DFT-PBEsol predicts that ordered Sn0.5Ge0.5 (P63/mmc) (at 4.5 GPa) (remark: doubtful: it includes the strain energy of another functional's geometry) has an enthalpy referenced to the sphalerite-type structure of -29.36 meV atom⁻¹.